First-principles data

two-layer MoSSe stack with atomic planes Se, Mo, S, S, Mo, Se from bottom to top, in the intermediate stacking halfway between AbA BcB and AbA CaC, under a normal load of 2 GPa, stacking sequence read from the bottom, uppercase = anion by DFT-LDA (remark: not checked against measurements) -> total energy (enthalpy under pressure) referenced to AbA BcB stacking 35.41 meV per unit cell, distance from the top atomic plane of the lower layer to the bottom atomic plane of the upper layer 2.790 Å